## HfTaNbC3 (space group Imm2)
DFT (r2SCAN) results
remark: doubtful: it includes the strain energy of another functional's geometry
formation energy per atom: -0.9 eV atom⁻¹

## Cd6S5Se (space group Cm)
DFT-PBEsol results
formation energy per atom: -0.6 eV atom⁻¹